Computed values

aluminum nitride, (B_Al–Ca_Al) defect complex, charge +1, spin 1, about C1 symmetry, nucleus: N with 3 Al at 1.88 to 1.95 Å and 1 Ca at 2.92 Å, with the most spin by r2SCAN on HSE06 geometries → e²Qq/h (¹⁴N) 5.22 MHz, N↑ − N↓ in the atom's Voronoi cell 0.793 electrons
gallium(III) nitride, (F_N–Zn_Ga) defect complex, charge 0, spin 1/2, about C1 symmetry, nucleus: N with 4 Ga at 1.94 to 1.96 Å, 1.96 Å from the atom with the most spin, the higher in isotropic coupling's size of 2 such by r2SCAN on HSE06 geometries (remark: this charge is never the stable one) → e²Qq/h (¹⁴N) -0.10 MHz, N↑ − N↓ in the atom's Voronoi cell 0.066 electrons
h-BN in P63/mmc, Al on B's site next to Be on B's site, at the measured lattice, charge +1, spin 1, about C1 symmetry, nucleus: N with 2 B at 1.42 Å and 1 Be at 1.55 Å, 2.54 Å from the atom with the most spin by r2SCAN on HSE06 geometries → e²Qq/h (¹⁴N) -2.02 MHz, N↑ − N↓ in the atom's Voronoi cell 0.163 electrons